First-principles data

[scalar-relativistic CCSD(T)] isolated neutral Te–Re diatomic system, lowest potential curve found, separated-atom asymptote set to zero (remark: not checked against measurements; lacks spin-orbit coupling, which matters here): interatomic potential at 1.8 Å = 7.748 eV, interatomic potential at 2 Å = 1.184 eV, interatomic potential at 2.2 Å = -1.388 eV, interatomic potential at 2.4 Å = -2.189 eV
[RPBE on rescaled r²SCAN geometries] RhSi (rhodium monosilicide) in P2_13, free-standing [111] nanowire (d = 1.04 nm), 54-atom Rh27Si27 repeat unit, axial transport at 300 K (remark: not checked against measurements; partly reconstructed from the ideal cut): G_ball (ΔE_F = -0.2 eV) = 1.53 G₀, G_ball (ΔE_F = -0.1 eV) = 1.02 G₀, G_ball (ΔE_F = +0.1 eV) = 1.32 G₀, G_ball (ΔE_F = +0.2 eV) = 1.64 G₀
[ωB97M-V//ωB97X-D3(BJ)] gas-phase ion-pair formation e⁻ + RuCpCl(CO) → RuCl(CO)⁻ + Cp⁺ + e⁻ (remark: not checked against measurements): thermochemical threshold E_th(0 K) = 9.93 eV
[harmonic transition-state theory on rev-vdW-DF2] reaction Mo(Cp)* → Mo* + (Cp)* on Mo(110) precovered with 10.7 O per nm², slab cell with a surface area of 1.12 nm² (remark: this method missed its lab check on clean surfaces' barriers; the layer rearranges into a higher form than its reference, and a lower one may exist; the layer has a lower arrangement that the search missed; the saddle has no imaginary mode on a rigid slab; DFT didn't follow the whole path): log10(k_rev/s⁻¹) at 300 °C, per site at unit coverages = -2.4
[vdW-DF2] SiH4(ads) on clean Ni(100), coverage 1.04 per nm², reacted: split into SiH (on Ni) and 3 × H (on Ni), 3 Si-H bonds opened (remark: the same calculation in r2SCAN+rVV10 missed its lab check): E_ads for reactive adsorption from the gas phase (negative if exothermic) = -1.61 eV
[HISS] N on O's site in amorphous InGaZnO4, at an O site originally bonded to Ga at 1.92 Å, Zn at 2.00 Å, Ga at 2.11 Å, In at 2.25 Å (remark: a learned potential made the glass; not checked against measurements, and a related check on crystals missed; one site in one model): reaction energy ΔE for V_O (charge 0) + ½N2 → filled site (charge -1) with E_F at the conduction band minimum (negative if favourable) = -1.20 eV, reaction energy ΔE for V_O (charge +2) + ½N2 → filled site (charge -1) with E_F at the conduction band minimum (negative if favourable) = -1.48 eV
[r²SCAN+rVV10] one iridium atom on free-standing monolayer 1H-MoSe2 with a vacancy of one molybdenum and all its six selenium neighbours (remark: not checked against measurements; the empty opening is metastable; the atom falls into the opening, which then holds it; a hop in from further out wasn't calculated; leaving the opening costs more): ΔE‡ for passage through the sheet, relative to the landing site = 0.00 eV
[DFT-HSE06] Si (elemental silicon), defect pair of Au at a substitutional site and C at an interstitial site, charge 0, spin 3/2, about Cs symmetry, nucleus: Si with 3 Si at 2.34 to 2.35 Å and 1 Au at 2.49 Å, 5.06 Å from the atom with the most spin, mean of 2 alike (remark: a state with opposed spins is lower; the ground state is unsure): spin-up minus spin-down electron count in the atom's Voronoi cell = 0.275 electrons, local s-channel spin population (PAW-sphere projection) = 0.017 electrons, l = 1 component of the spin population in the atom's PAW sphere = 0.101 electrons, atomic d spin population ρ_d (PAW sphere) = 0.003 electrons
[PBE0-D3(BJ)/SMD//B3LYP-D4] breaking of the silicon-silicon bond in SiH2(SiH3)-SiH3 (a molecular model of silicon) by NH3 under aqueous conditions, reactants plus 3 explicit H2O, etchant conc. 1 M, direct non-adduct route (remark: this method missed its lab check): overall free-energy barrier ΔG‡ (25 °C, largest climb from the reactants or any earlier minimum) = 145.7 kJ/mol, per-bond log10 TST rate (rate in s⁻¹) for 1 M etchant at T = 25 °C = -12.7
[r²SCAN+rVV10] unpassivated Cu2O(111) surface, reaction Cu* + Htfac(g) → Cu vacancy holding 1 H + Cu(tfac)(g) (tfac = trifluoroacetylacetonate) at a top Cu atom (originally bonded to 1 O), 1.24 nm² slab cell (remark: this method missed its lab check on which materials etch; its electronic state is in doubt): overall reaction energy per atom removed = 1.67 eV
[PBEsol on r²SCAN+rVV10 geometries] rutile cell of 8 TiO2 formula units with 2 Ti replaced with Sc and 1 O atom removed, film orientation: (101), in-plane lattice: clamped to IrO2, space group: P1, configuration: lowest in energy found, axes: ideal rutile cell (remark: not checked against measurements): average a-axis dynamical effective charge of titanium = 5.58 e, average Ti Born charge Z* parallel to b = 5.35 e, ⟨Z*_cc⟩ of Ti = 6.18 e, average a-axis dynamical effective charge of scandium = 4.36 e, average Sc Born charge Z* parallel to b = 4.17 e, ⟨Z*_cc⟩ of Sc = 4.91 e
[DFT-PBEsol] wurtzite GaN co-doped with Sr (4.17% of cation sites) and Si (4.17% of cation sites), cell and ions relaxed to zero stress, single Ga44Sr2Si2N48 SQS cell (remark: the same calculation in r2SCAN+rVV10 missed its lab check): in-plane optical dielectric constant (perpendicular to c) = 5.92, optical dielectric constant along the c-axis = 6.10
[r²SCAN+rVV10] unsupported 8-cation-layer Hf0.5Zr0.5O2 (-101) slab cleaved from the monoclinic P21/c phase, alternating Hf/Zr layers, coverage of 2 H2O per 35 Å² surface cell on each side (remark: not checked against measurements): mean cation q_Bader (cation layer 1 from the surface, two-face average) = 2.66 e, mean cation q_Bader (cation layer 2 from the surface, two-face average) = 2.66 e, mean cation q_Bader (cation layer 3 from the surface, two-face average) = 2.66 e, mean cation q_Bader (cation layer 4 from the surface, two-face average) = 2.66 e
[PBEsol on rescaled r²SCAN geometries] Ir (iridium) in Fm-3m, unsupported 2.22-nm-thick nanosheet with (111) faces, made, thickness of 10 atomic planes (remark: this method missed its lab check on elements' work functions): work function = 5.66 eV
[r²SCAN+rVV10] one adsorbed Cu atom at a B-type step (triangular microfacet) of Cu(111) with an alternating Cu–Si step edge (remark: this method missed its lab check on metal adatoms; the added element's arrangement is assumed): adsorption energy at the base of the step, with respect to an isolated atom (negative means binding) = -3.817 eV
[LC-ωPBE-D3(BJ)/SMD//B3LYP-D4] Zr–O bond scission in aqueous Zr(OH)3-OZr(OH)3, a molecular model of ZrO2, by H2O with the aid of NH3, hydrolysis in 1 M etchant with 3 extra explicit solvent waters (remark: this method missed its lab check; the change with temperature is unreliable; rough, as its top isn't a saddle; the metal has fewer neighbors than in many solids, so may react far more easily than its film; the metal may hold too few waters; ωB97M-V's barriers on metals are below measured ones; forms with a further bridge, which can be much lower, were left out): per-bond log10 TST rate (rate in s⁻¹) for 1 M etchant at T = 80 °C = 5.7
[TASK on r²SCAN+rVV10 geometries] P-substituted 2H-WS2 (P63/mmc, 6.25% of the S sublattice, 2.3×10²¹ dopants/cm³), ordered uncharged dopants in a bulk layered crystal, r2SCAN+rVV10-optimized lattice of the undoped material, spin-orbit effects ignored (remark: not checked against measurements): depth of the Fermi level below the VBM (pristine host, same hole density, compensating jellium) = 0.757 eV
[r²SCAN+rVV10] H-WSTe/MoSe2 heterobilayer with AbA CaC stacking (top layer Te-W-S from the bottom up), site letters run upward, cations lowercase and anions uppercase, layers constrained to equal in-plane lattice constants (remark: not checked against measurements): VB edge position at Γ relative to E_vac on the upper side = -5.943 eV, layer 1 contribution to the VBM (layers counted from the bottom) = 2 %, layer 2 contribution to the VBM (layers counted from the bottom) = 98 %, K-valley conduction band edge E_c relative to the vacuum level on the upper side = -5.401 eV, layer-projected weight of the conduction band minimum (CBM) on layer 1 from the bottom = 100 %, layer-projected weight of the conduction band minimum (CBM) on layer 2 from the bottom = 0.00 %
[B2GP-PLYP-D3(BJ)//ωB97X-D3(BJ)] dissociative (e,2e) ionization of gas-phase ZrCl4(PH3) to PH3⁺ and neutral ZrCl4 (remark: not checked against measurements): thermochemical threshold E_th(0 K) = 10.20 eV
[PBE0-D3(BJ)//ωB97X-D3(BJ)] gaseous Cl2O, name: dichlorine monoxide: adiabatic ionization potential = 10.59 eV
[r²SCAN on r²SCAN+rVV10 geometries] clean Rh(111), C atom (bonded to 3 H and N) of intact adsorbed MeNH2, coverage 1.01 × 10¹⁴ cm⁻²: Bader effective charge of carbon in the ground state = 0.30 e, Bader atomic charge q(C) in the core-hole final state, hole charge counted = -0.81 e, Bader electron gain ΔN of the adsorbate in response to core ionization (overestimates the transferred charge) = 0.40
[optB88-vdW//rev-vdW-DF2] surface reaction HN(CH3)2_ads → N(CH3)2_ads + H_ads on TiN(100), N/Ti termination (remark: not checked against measurements): reaction energy at infinite separation of the adsorbed species = 0.53 eV
[DFT-r2SCAN] monoclinic HfO2 in P21/c, C on O's site, threefold O site, charge -2: minimum principal value of the onsite force-constant tensor Φ_ii of the carbon atom = 5.2 eV/Å², on-site force constant of C along the intermediate principal axis = 21.8 eV/Å², on-site force constant of C along the stiffest direction = 40.5 eV/Å²
[r²SCAN+rVV10//rev-vdW-DF2] SiH2CH2CHCH2(ads) → SiHCH2CHCH2(ads) + H(ads) on Ni-terminated δ-Ni2Si(100) (axes b < a < c) (remark: not checked against measurements): reaction energy at infinite separation of the adsorbed species = 0.47 eV
[PBE0-D3(BJ)//ωB97X-D3(BJ)] ionizing collision of an electron with a free PF3 molecule producing PF2 + F⁺ + 2e (remark: not checked against measurements): thermochemical threshold E_th(0 K) = 22.85 eV
[r²SCAN-D4//ωB97X-D3(BJ)] the gas-phase dissociation Mn(MeCp)(CO) → Mn(CO) + MeCp (remark: not checked against measurements; a ligand is only loosely held, with no true bond): ΔE_diss(0 K) = 3.84 eV
[rev-vdW-DF2] decomposition of adsorbed CoH(PF3)2 to adsorbed CoH(PF3) and adsorbed PF3 on Al/Co-terminated CoAl(110) (remark: this method missed its lab check; the program warned about an electronic state; no saddle, as the path falls straight to the products; the top lies below the separated reactants or products): peak energy of the proposed reaction pathway with respect to the adsorbed reactant = -0.04 eV
[vdW-DF2] Mo(NtBu)2(NMe2)2 adsorbed on bare Co(0001), molecular adsorption, coverage 0.68 nm⁻² (remark: partly dissociated, with a bond stretched by over 18%): minimum Mo-Co distance between adsorbate Mo and surface Co = 2.38 Å
[r²SCAN+rVV10] amorphous SiCN:H dielectric whose H atomic fraction is 39% (represented by Si36N22C28H54), reaction Si-C + HCl → Si-Cl + H-C of one molecule with one Si-C bond, a single typical 1.87 Å bond between the attacked Si (bound to 1 N, 3 C) and the leaving C (bound to 2 H, 2 Si, angles to the bond 105°, 113°, 117°) (remark: this method missed its lab check on reaction energies; the glass is a bond-switching model): net reaction energy E_rxn (reference: molecule in vacuum and empty glass matrix, negative values favorable) = -0.10 eV
[PBE0-D3(BJ)//ωB97X-D3(BJ)] reactant complex of the gas-phase oxidative addition Ir(MeCp) + HCl → IrH(MeCp)Cl, triplet state (remark: not checked against measurements; strong spin-orbit coupling is left out): enthalpy relative to the separated reactants at 298 K = -87.5 kJ/mol
[DFT-PBEsol] polar orthorhombic (Pca21) ZrO2 with Y on 6.25% of the cation sites and Nb on 6.25% of the cation sites, stress-free, one quasi-random Zr28Y2Nb2O64 cell (remark: not checked against measurements): a = 5.262 Å, unit-cell edge b = 5.059 Å, c-axis lattice parameter = 5.080 Å
[RPBE//rev-vdW-DF2] surface reaction Ta(NH2)F3(ads) → Ta(HF)(NH)F2(ads) on N-terminated ε-TaN(10-11) (remark: this method puts whole depositions too far uphill): reaction energy at infinite separation of the adsorbed species = 1.31 eV